Relaxed structures from a DFT study of As on Ga's site next to As on Ga's site in GaAs (F-43m)

They can include metastable forms, forms that only their symmetry keeps from distorting, and reference structures, such as a clean host or a free molecule. Many lattices were held, and may come from another functional. Learned potentials proposed many of the starting structures, and made any amorphous part.

A supercell with the defect (110 As and 106 Ga atoms, charge +2), relaxed in r2SCAN:
216
Lattice="0 0 -17.0037 17.0042 0 0 0 -17.0043 0" pbc="T T T"
Ga 11.317 -17.003 -16.995
Ga 11.331 -11.33 -16.998
Ga 16.994 -11.321 -16.993
Ga 14.168 -8.499 -17.001
Ga 11.328 -5.683 -17.002
Ga 17.001 -5.662 -16.999
Ga 14.123 -2.852 -16.997
Ga 8.51 -2.848 -17
Ga 14.123 -14.14 -16.93
As 16.828 -0.104 -16.818
As 7.076 -15.587 -15.601
As 12.702 -15.572 -15.557
As 4.214 -12.82 -15.624
As 9.904 -12.743 -15.588
As 15.572 -12.727 -15.572
As 1.417 -9.917 -15.589
As 7.057 -9.93 -15.598
As 12.748 -9.913 -15.586
As 4.24 -7.066 -15.599
As 9.908 -7.092 -15.588
As 15.588 -7.084 -15.587
As 7.082 -4.25 -15.589
As 12.735 -4.265 -15.57
As 1.4 -4.207 -15.611
As 4.245 -1.422 -15.593
As 9.913 -1.419 -15.584
As 1.349 -15.601 -15.537
As 15.358 -1.448 -15.361
Ga 5.66 -14.178 -14.178
Ga 2.824 -11.359 -14.195
Ga 8.486 -11.326 -14.174
Ga -0.001 -8.5 -14.167
Ga 5.654 -8.496 -14.184
Ga 11.327 -8.502 -14.166
Ga 8.495 -5.676 -14.171
Ga 14.165 -5.681 -14.163
Ga 2.824 -5.643 -14.184
Ga 5.671 -2.841 -14.167
Ga 11.315 -2.84 -14.161
Ga 8.495 -0.003 -14.171
Ga 11.301 -14.142 -14.149
Ga 16.93 -14.138 -14.121
Ga 14.151 -11.313 -14.15
Ga 16.999 -2.851 -14.126
Ga 2.834 -0.047 -14.147
Ga 14.023 -16.928 -14.02
As 4.237 -15.587 -12.762
As 9.906 -15.585 -12.75
As 1.413 -12.755 -12.753
As 7.075 -12.754 -12.764
As 4.24 -9.93 -12.781
As 9.912 -9.92 -12.754
As 1.416 -7.077 -12.763
As 7.077 -7.092 -12.761
As 4.249 -4.25 -12.756
As 9.91 -4.26 -12.752
As 7.082 -1.418 -12.756
As 15.559 -15.572 -12.7
As 12.744 -12.745 -12.744
As 15.587 -9.913 -12.747
As 12.749 -7.09 -12.748
As 15.572 -4.264 -12.735
As 1.405 -1.424 -12.732
As 12.687 -1.437 -12.687
Ga 5.664 -11.327 -11.353
Ga 2.833 -8.507 -11.352
Ga 11.305 -16.994 -11.302
Ga 2.831 -14.169 -11.336
Ga 8.497 -14.163 -11.341
Ga 14.15 -14.141 -11.299
Ga 11.33 -11.327 -11.328
Ga 17 -11.33 -11.329
Ga 8.499 -8.5 -11.339
Ga 14.168 -8.502 -11.326
Ga 0.001 -5.682 -11.327
Ga 5.667 -5.676 -11.343
Ga 11.334 -5.672 -11.332
Ga 2.838 -2.848 -11.328
Ga 8.499 -2.839 -11.339
Ga 14.162 -2.84 -11.315
Ga 5.667 -0.003 -11.343
Ga 16.997 0.001 -11.316
As 1.417 -15.584 -9.919
As 7.088 -15.585 -9.932
As 12.751 -15.584 -9.905
As 9.919 -12.753 -9.919
As 4.25 -12.743 -9.934
As 15.589 -12.742 -9.903
As 1.418 -9.915 -9.919
As 7.084 -9.92 -9.926
As 12.754 -9.92 -9.911
As 4.25 -7.092 -9.931
As 9.919 -7.088 -9.919
As 15.588 -7.092 -9.908
As 1.418 -4.259 -9.918
As 7.086 -4.26 -9.928
As 12.752 -4.26 -9.909
As 4.254 -1.419 -9.925
As 9.919 -1.427 -9.919
As 15.585 -1.419 -9.913
Ga 2.843 -17.003 -8.521
Ga 8.536 -16.994 -8.533
Ga 0.004 -14.169 -8.501
Ga 11.342 -14.162 -8.496
Ga 5.689 -14.142 -8.538
Ga 2.84 -11.33 -8.507
Ga 8.51 -11.327 -8.509
Ga 14.175 -11.326 -8.484
Ga 0.004 -8.507 -8.485
Ga 5.672 -8.502 -8.511
Ga 11.34 -8.5 -8.498
Ga 2.836 -5.683 -8.51
Ga 8.506 -5.672 -8.504
Ga 14.173 -5.676 -8.493
Ga 5.677 -2.84 -8.523
Ga 11.34 -2.838 -8.498
Ga 17.001 -2.847 -8.509
Ga 14.173 -0.003 -8.493
As 7.151 -1.437 -7.151
As 4.281 -15.572 -7.136
As 9.933 -15.584 -7.087
As 15.603 -15.587 -7.075
As 1.422 -12.756 -7.085
As 12.764 -12.754 -7.074
As 7.094 -12.745 -7.094
As 4.252 -9.913 -7.09
As 9.927 -9.92 -7.084
As 15.598 -9.929 -7.057
As 1.418 -7.076 -7.075
As 7.09 -7.09 -7.089
As 12.761 -7.091 -7.077
As 4.268 -4.265 -7.104
As 9.929 -4.26 -7.086
As 15.59 -4.25 -7.081
As 1.429 -1.423 -7.106
As 12.757 -1.417 -7.082
Ga 5.818 -16.928 -5.815
Ga 14.179 -14.179 -5.659
Ga 2.908 -14.14 -5.715
Ga 8.539 -14.141 -5.688
Ga 5.688 -11.313 -5.687
Ga 11.354 -11.326 -5.663
Ga 2.837 -8.5 -5.67
Ga 8.512 -8.502 -5.67
Ga 14.186 -8.494 -5.652
Ga 5.675 -5.681 -5.673
Ga 11.345 -5.676 -5.666
Ga 0.013 -5.642 -5.653
Ga 2.841 -2.852 -5.715
Ga 8.524 -2.84 -5.676
Ga 14.168 -2.84 -5.67
Ga 0.004 -0.046 -5.687
Ga 11.345 -0.003 -5.665
Ga 0.012 -11.359 -5.643
As 4.477 -1.448 -4.48
As 1.489 -15.604 -4.294
As 7.138 -15.572 -4.279
As 4.266 -12.727 -4.267
As 7.091 -9.913 -4.252
As 4.251 -7.084 -4.251
As 9.93 -7.092 -4.25
As 7.103 -4.264 -4.267
As 9.926 -1.419 -4.253
As 12.764 -15.587 -4.236
As 15.624 -12.821 -4.214
As 9.935 -12.742 -4.25
As 1.417 -9.917 -4.249
As 12.781 -9.929 -4.24
As 15.601 -7.063 -4.238
As 1.436 -4.208 -4.228
As 12.757 -4.25 -4.248
As 15.594 -1.422 -4.245
As 3.02 -0.104 -3.01
Ga 5.717 -14.138 -2.908
Ga 0.063 -14.23 -2.771
Ga 11.337 -14.169 -2.83
Ga 14.196 -11.359 -2.823
Ga 2.845 -11.321 -2.844
Ga 8.509 -11.33 -2.838
Ga 0.004 -8.495 -2.83
Ga 5.671 -8.5 -2.836
Ga 11.353 -8.507 -2.83
Ga 2.839 -5.662 -2.837
Ga 8.511 -5.682 -2.833
Ga 14.185 -5.643 -2.821
Ga 5.712 -2.851 -2.84
Ga 0.031 -2.781 -2.803
Ga 11.329 -2.847 -2.837
Ga 8.522 0.001 -2.841
Ga 14.151 -0.046 -2.83
As 4.301 -15.601 -1.485
As 9.919 -15.584 -1.417
As 7.085 -12.755 -1.422
As 12.753 -12.756 -1.412
As 1.417 -12.742 -1.417
As 4.248 -9.917 -1.417
As 9.919 -9.915 -1.416
As 15.59 -9.917 -1.417
As 1.417 -7.073 -1.417
As 7.075 -7.077 -1.418
As 12.763 -7.076 -1.416
As 9.92 -4.259 -1.417
As 4.228 -4.207 -1.435
As 15.61 -4.208 -1.398
As 7.107 -1.424 -1.429
As 12.732 -1.423 -1.405
As 1.412 -1.201 -1.422
As 15.544 -15.604 -1.345
Ga 2.772 -14.229 -0.062
Ga 8.502 -14.169 -0.004
Ga 5.643 -11.359 -0.01
Ga 2.831 -8.495 -0.004
Ga 8.486 -8.507 -0.002
Ga 5.655 -5.642 -0.011
Ga 2.8 -2.775 -0.034
Ga 5.691 -0.047 -0.001
